First-principles data

formula & symmetry & system & theory & result \\
\hline
beta-PbO2 & P42/mnm & +1.5% uniaxial strain along [100] & DFT (r2SCAN) & minimum optical phonon frequency ω_min at the Γ point (imaginary modes negative) 52.98 1/cm \\
ordered Sn0.625Si0.375 & No. 38 & - & DFT (LDA) & formation enthalpy 0.1 eV atom⁻¹ \\
ordered Sc0.5In0.5N & No. 10 & - & PET-OMat-S (machine-learned potential) & compression modulus 177 GPa \\
YCd2AsO6 & R3 & on the lattice of YCd2SbO6 & DFT (r2SCAN) & calculated energy band gap 2.0 eV \\